Within GGA-PBEsol, CsGeO$_{6}$I [P312, no. 149] is found to have an average electron effective mass of 0.60 mₑ.

Sr$_{4}$Y$_{3}$Sc$_{5}$O$_{16}$ [Pm, no. 6] was studied in r²SCAN, where its average electron effective mass equals 0.87 mₑ.

Within r2SCAN+D3(BJ), Sc$_{2}$SiGeTe$_{6}$ [R3, no. 146] is found to have an average electron effective mass of 0.69 mₑ.

SnHfO3 [R3m] was studied in r2SCAN+rVV10, where its average electron effective mass equals 0.39 mₑ.

Within LAK, Al$_{4}$BP$_{5}$ [R3m, no. 160] is found to have an average electron effective mass of 0.23 mₑ.

Within r²SCAN, Cd2HgZnS4 [R3m] is found to have an average electron effective mass of 0.12 mₑ.

Within MGGAC, B$_{4}$P$_{2}$AsSb [P$\bar{4}$m2, no. 115] is found to have an average electron effective mass of 0.32 mₑ.

Within MS1, TlTeS [P1, no. 1] (remark: doubtful) is found to have an average electron effective mass of 0.31 mₑ.

KGaPo2 [I4/mcm] was studied in MS-PBEl, where its average electron effective mass equals 0.25 mₑ.

Zn4Bi2IBr [I-4] was studied in r²SCAN, where its average electron effective mass equals 0.06 mₑ.

MgZnGe$_{2}$As$_{4}$ [I$\bar{4}$, no. 82] was studied in r²SCAN, where its average electron effective mass equals 0.07 mₑ.

Rb$_{4}$AuBr$_{2}$Cl [P2/m, no. 10] was studied in optB88-vdW (remark: doubtful), where its average electron effective mass equals 0.62 mₑ.

Within GGA-PBEsol, ordered Ge$_{2.5}$Si$_{0.5}$N$_{4}$ [R$\bar{3}$m, no. 166] is found to have an average electron effective mass of 0.40 mₑ.

Within r²SCAN, ZnCd$_{3}$In$_{2}$P$_{2}$N$_{8}$ [P1, no. 1] is found to have an average electron effective mass of 0.21 mₑ.

CsZnSb [P6$_{3}$/mmc, no. 194] was studied in r²SCAN (remark: doubtful), where its average electron effective mass equals 0.37 mₑ.

Within rev-vdW-DF2, Ag2In2S3Se [C2] (remark: doubtful: the gap is so narrow that the bands may be inverted) is found to have an average electron effective mass of 0.06 mₑ.

MgZnGe$_{2}$O$_{6}$ [C2/c, no. 15] was studied in rMS-RPBEl, where its average electron effective mass equals 0.32 mₑ.

Within r²SCAN, Cs$_{2}$PoCl$_{6}$ [Fm$\bar{3}$m, no. 225] is found to have an average electron effective mass of 0.69 mₑ.

SrRuHgH$_{6}$ [R3m, no. 160] was studied in r2SCAN+D3(BJ)+SOC (remark: doubtful), where its average electron effective mass equals 1.99 mₑ.

Mg2ZnCd3S2Se4 [P1] was studied in GGA-PBEsol, where its average electron effective mass equals 0.14 mₑ.

Within rev-vdW-DF2, AgZnHgI$_{5}$ [P1, no. 1] is found to have an average electron effective mass of 0.34 mₑ.

Within r²SCAN, SrCd2Br5Cl [Cm] is found to have an average electron effective mass of 0.40 mₑ.

Within r²SCAN, CsKTe [F$\bar{4}$3m, no. 216] is found to have an average electron effective mass of 0.33 mₑ.

Within r²SCAN, KBaHgSb [F$\bar{4}$3m, no. 216] is found to have an average electron effective mass of 0.22 mₑ.

Within SG4, ZnCdTi₄O₁₀ [Amm2] (remark: doubtful) is found to have an average electron effective mass of 1.54 mₑ.

Within GGA-PBEsol, ordered K$_{2}$S$_{0.5}$Se$_{0.5}$ [R$\bar{3}$m, no. 166] is found to have an average electron effective mass of 0.33 mₑ.

GaAl$_{4}$N$_{2}$P$_{3}$ [I$\bar{4}$m2, no. 119] was studied in r²SCAN (remark: doubtful: the gap is so narrow that the bands may be inverted), where its average electron effective mass equals 0.15 mₑ.

Within LDA, LaTeF [P4/nmm, no. 129] is found to have an average electron effective mass of 0.38 mₑ.

Sr$_{2}$LaNbO$_{6}$ [C2/m, no. 12] was studied in vdW-DF-cx (remark: doubtful), where its average electron effective mass equals 0.85 mₑ.

Within r²SCAN, FrMnBr$_{2}$Cl [Cmcm, no. 63] (remark: not the ground state) is found to have an average electron effective mass of 1.59 mₑ.

Within r2SCAN+D3(BJ)-ATM, Sr2Ca4GeO8 [I4/mmm] is found to have an average electron effective mass of 0.41 mₑ.

Cs2PtP2 [Cmcm] was studied in SCAN, where its average electron effective mass equals 0.65 mₑ.